First-principles data

Formula & Space group & Case & Theory & Remark & Heat of formation [eV atom⁻¹] \\
\hline
PdAu₂Sn & Fm3̄m, no. 225 & - & SCAN & doubtful: it includes the strain energy of another functional's geometry & -0.12 \\
tetrataenite (FeNi) & - & - & PET-OMat-S (machine-learned potential) & - & -0.06 \\
Si3CGe2 & I-4m2 & - & LDA & - & 0.27 \\
TiNbRu₄Al₂ & P4/mmm, no. 123 & - & revTPSS & doubtful: it includes the strain energy of another functional's geometry & -0.72 \\
MgSnSe₂ & Pmn2₁, no. 31 & - & PBEsol & doubtful: the cell's symmetry or starting geometry may have kept it from a lower structure & -0.70 \\
BiSbI6 & - & sheet & PET-OMat-S (machine-learned potential) & - & -0.57 \\
NaBiO₃ & R3c, no. 161 & - & LDA & - & -1.43 \\
ordered Sn₀.₁Ge₀.₇Si₀.₂ & R3m, no. 160 & - & PBE & - & 0.05 \\